First-principles data

## La2Ni4AgP3 [P-4m2], neutral Ag-on-Ni antisite defect (site 1 of 3), 30 atoms/cell
PBEsol+DMFT results
maximum PM-phase persistent d-shell moment: 0.069 μB
largest instantaneous d-shell magnetic moment: 0.996 μB

## LaNiO3 [R-3c], substitutional Te impurity at the Ni site, 12.5% Te doping
PBEsol+DMFT results
maximum PM-phase persistent d-shell moment: 1.446 μB
largest instantaneous d-shell magnetic moment: 1.658 μB

## HfTiSi [P4/nmm]
PBEsol+DMFT results
maximum PM-phase persistent d-shell moment: 0.277 μB
largest instantaneous d-shell magnetic moment: 1.652 μB
ratio of the quasiparticle effective mass to the band mass: 1.218

## metacinnabar (mercuric sulfide), substitutional vanadium impurity at the Hg site, substituted fraction x = 1/27
PBEsol+DMFT results
maximum PM-phase persistent d-shell moment: 2.204 μB
largest instantaneous d-shell magnetic moment: 2.497 μB

## Sr2MnTeO6 [I4/m]
PBEsol+DMFT results
remark: not the ground state
maximum PM-phase persistent d-shell moment: 4.770 μB
largest instantaneous d-shell magnetic moment: 4.794 μB

## TaCo3 [I4/mmm], (100) face, film thickness 5.4 Å
PBEsol+DMFT results
maximum PM-phase persistent d-shell moment: 1.325 μB
largest instantaneous d-shell magnetic moment: 1.770 μB
ratio of the quasiparticle effective mass to the band mass: 2.613

## chalcopyrite CuGaS2 [I-42d], Nb substituting for Cu, 1 in 10
PBEsol+DMFT results
maximum PM-phase persistent d-shell moment: 0.205 μB
largest instantaneous d-shell magnetic moment: 1.401 μB

## Ni3Fe [P6_3/mmc]
PBEsol+DMFT results
maximum PM-phase persistent d-shell moment: 2.519 μB
largest instantaneous d-shell magnetic moment: 2.750 μB

## MnNi3Ga2 [P-3m1]
PBEsol+DMFT results
maximum PM-phase persistent d-shell moment: 3.428 μB
largest instantaneous d-shell magnetic moment: 3.600 μB

## Mn2Fe4Ga2C [P4/mmm], Pb substituting for Ga, 12.5% Pb
PBEsol+DMFT results
maximum PM-phase persistent d-shell moment: 2.343 μB
largest instantaneous d-shell magnetic moment: 2.875 μB

## RbMnP [P4/nmm], neutral interstitial H, 24 atoms/cell
PBEsol+DMFT results
maximum PM-phase persistent d-shell moment: 1.849 μB
largest instantaneous d-shell magnetic moment: 2.562 μB

## ZrMoGe [Pnma]
PBEsol+DMFT results
maximum PM-phase persistent d-shell moment: 0.048 μB
largest instantaneous d-shell magnetic moment: 1.738 μB
ratio of the quasiparticle effective mass to the band mass: 1.062